{"compound": "baddeleyite (ZrO₂)", "system": "complex of a carbon substitutional on oxygen and a gallium substitutional on zirconium, net charge +1, oxygen site of coordination number 3, defect symmetry C1", "method": "r2SCAN", "remark": "the structure may be metastable in r2SCAN", "average distance between the defect C atom and 2 neighboring O atoms [Å]": 1.432, "net μ_spin [μ_B]": 0}